First-principles data

crystal  experiment  functional  remark  thermal expansion coefficient along the c axis at 300 K [10⁻⁶/K]
α-tin(II) telluride  SnTe (Fm-3m): linear thermal expansion coefficient = 21.3 10⁻⁶/K (298 K)  DFT-PBEsol  doubtful  19.16